Within DFT (PBE), In2Ga3Sb2As3 in Imm2 is found to have a density of 5.273 g/cm³, a mean distance to the nearest neighbour of 2.612 Å, a lattice constant a of 4.322 Å, a lattice constant b of 4.322 Å, a lattice constant c of 30.59 Å and a mean distance from the Sb site to its 4 nearest neighbours of 2.736 Å. PtCoOSe in R3m was studied in DFT (PBE), where its density equals 10.15 g/cm³, its mean distance to the nearest neighbour equals 2.075 Å, its lattice constant a equals 3.145 Å, its lattice constant c equals 20.00 Å and its mean distance from the Pt site to its first shell of neighbours equals 1.996 Å. Within DFT (PBE), Al3Cu5 in P2/m is found to have a density of 6.420 g/cm³, a mean distance to the nearest neighbour of 2.567 Å, a lattice constant a of 3.859 Å, a lattice constant b of 3.452 Å, a lattice constant c of 7.742 Å and a β of the conventional cell of 90.29 °. Within DFT (PBE), cubic Ti-Ta-Ru-Cu compound TiTaRuCu in F-43m, No. 216 (under biaxial strain of -1.6% in the (001) plane) is found to have a density of 10.74 g/cm³, a mean distance to the nearest neighbour of 2.704 Å, a shortest distance from Cu to its first shell of neighbours of 2.704 Å, a longest distance from Cu to its first shell of neighbours of 2.704 Å and a strain normal to the (001) plane of 3.078 %. Within PBE+D3(BJ), trigonal niobium tin telluride (NbSnTe4) in P3m1, No. 156 is found to have a density of 7.132 g/cm³, a mean distance to the nearest neighbour of 2.868 Å, a lattice constant a of 3.828 Å, a lattice constant c of 13.24 Å and a mean distance from the Nb site to its 6 nearest neighbours of 2.823 Å. trigonal vanadium molybdenum chloride (VMoCl6) in P-31m, No. 162 was studied in rVV10, where its density equals 3.164 g/cm³, its mean distance to the nearest neighbour equals 2.409 Å, its lattice constant a equals 6.109 Å, its lattice constant c equals 5.839 Å and its mean distance from the Cl site to its 2 nearest neighbours equals 2.422 Å. trigonal ordered Sn0.5Si0.5S0.5Se1.5 in P3m1, No. 156 was studied in r2SCAN+D3(BJ), where its density equals 4.993 g/cm³, its mean distance to the nearest neighbour equals 2.548 Å, its lattice constant a equals 3.607 Å, its lattice constant c equals 12.27 Å and its mean distance from the Si site to its 6 nearest neighbours equals 2.506 Å. Within PBE+D3(BJ), SnMoSe2S2 in P3m1 is found to have a density of 5.824 g/cm³, a mean distance to the nearest neighbour of 2.554 Å, a lattice constant a of 3.432 Å, a lattice constant c of 12.21 Å and a mean distance from the Sn site to its 6 nearest neighbours of 2.630 Å. Within r2SCAN meta-GGA, trigonal Ge3SSeTe in P3m1, No. 156 is found to have a density of 5.245 g/cm³, a mean distance to the nearest neighbour of 2.654 Å, a lattice constant a of 3.965 Å, a lattice constant c of 10.62 Å and a mean distance from the Ge site to its 6 nearest neighbours of 2.916 Å. orthorhombic ordered Si0.125Ge0.875 in Pmm2, No. 25 was studied in DFT (PBE), where its density equals 4.772 g/cm³, its mean distance to the nearest neighbour equals 2.459 Å, its lattice constant a equals 4.043 Å, its lattice constant b equals 8.087 Å, its lattice constant c equals 5.710 Å and its mean distance from the Si site to its 4 nearest neighbours equals 2.438 Å. In the lab, unstrained AlAs (zincblende, F-43m) shows a density of 3.76 g/cm³. Within DFT (PBE), cubic AlAs (under biaxial strain of -0.75% in the (001) plane) is found to have a density of 3.623 g/cm³, a mean distance to the nearest neighbour of 2.476 Å, a shortest distance from As to its first shell of neighbours of 2.476 Å, a longest distance from As to its first shell of neighbours of 2.476 Å and a strain normal to the (001) plane of 0.703 %. When SiSe2 (phase not stated) is measured, the density is 3.665 g/cm³. hexagonal SiSe2 in P6222, No. 180 was studied in DFT (PBEsol), where its density equals 3.289 g/cm³, its mean distance to the nearest neighbour equals 2.303 Å, its lattice constant a equals 6.680 Å, its lattice constant c equals 7.291 Å and its mean distance from the Se site to its 2 nearest neighbours equals 2.303 Å.